Simulation summary

Formula, Case, Theory, Remark, ⁷¹Ga quadrupole coupling constant (C_Q) [MHz], Electric field gradient asymmetry parameter
amorphous InGaZnO4, "Ga atom (bonded to 4 O; 3.04 Å from the defect) at interstitial H (charge +1; as a hydroxyl; nearest metals Ga at 2.5 Å, Zn at 2.5 Å, Zn at 2.5 Å, Zn at 2.6 Å and Ga at 3.0 Å)", r2SCAN, such values missed their lab check; a learned potential made the glass, 20.5, 0.34